[PBEsol+DMFT] MnBi2S4 (C2/m), neutral Bi vacancy (6-fold site), 28-atom cell (remark: not the ground state): largest long-lived d-shell local moment in the paramagnetic state = 4.753 μB, maximum short-time (τ = 0) d-shell moment = 4.779 μB
[r2SCAN+SOC] A15 V₃Ge (No. 223), point defect Pb_{V}, sublattice concentration 1/24: near-Fermi-level density of states (DOS, window half-width ≈ 0.4 eV) = 0.853 states/eV per atom
[HSE12s] BaZrWN₄(100) surface (No. 11), film thickness 10.9 Å (remark: doubtful: it includes the strain energy of another functional's geometry): γ_surf = 0.95 J/m²
[vdW-DF3-opt2] barium hexafluorotitanate (BaTiF₆) (No. 166), (11-20) face, film thickness 7.4 Å: IP = 9.40 eV
[WC] MgCd₂Hg₂Se₅(100) surface (No. 119), film thickness 6.5 Å: conduction band minimum below the vacuum level = 4.21 eV
[MS-PBEl] V₄Fe₅Ga(110) surface (No. 123), film thickness 6.0 Å (remark: doubtful): calculated electronic band gap = 0.00 eV
[vdW-DF3-opt1] Zr₃PdAu₂Zn₃(10-10) surface (No. 189), film thickness 19.3 Å: vacuum work function = 4.28 eV
[r2SCAN+SOC] Ti₄IrCu(110) surface (No. 123), film thickness 4.2 Å: near-Fermi-level density of states (DOS, window half-width ≈ 0.2 eV) = 1.389 states/eV per atom
[PET-OMat-S (machine-learned potential)] MgPd₁₄In (No. 123), neutral point defect In_{Pd} (site 1 of 5), 32-atom supercell, referenced to the pure elements: formation energy E_f = -1.68 eV
[DFT (LDA)] Ru3CoAl4 (P4/mmm), Ni substituting for Co, 1 in 4 (remark: doubtful: it includes the strain energy of another functional's geometry): substitution energy = -0.21 eV
[DD-r2SCANH] Al3Ga3S6TeSe2 (Cm): calculated electronic band gap = 1.98 eV
[DFT-r2SCAN] wurtzite-stannite MgCu₂SiS₄, point defect Ag_{Cu}, sublattice concentration 1/8: substitution energy = 0.42 eV